Simulation summary

Within r2SCAN+rVV10, polar orthorhombic (Pca21) Hf0.5Zr0.5O2 with Sr on 6.25% of the cation sites and compensating vacancies on 3.12% of the O sites ((001) film at +2% biaxial strain, one quasi-random Hf15Zr15Sr2O62 cell, lowest unconstrained path found for polarization reversal in 32 formula units) is found to have a volume per cation site (at the transition state) of 35.06 Å³ and a calculated band gap (at the transition state) of 4.22 eV.
wurtzite GaN with Mg on 16.7% of the cation sites and Ti on 16.7% of the cation sites ((0001) film at +2% biaxial strain, one quasi-random Ga32Mg8Ti8N48 cell, uniform polarization reversal through the layered hexagonal structure) was studied in r2SCAN+rVV10, where its volume per cation site (at the transition state) equals 21.87 Å³, its c/a ratio (at the transition state) equals 1.414 and its calculated band gap (at the transition state) equals 1.22 eV.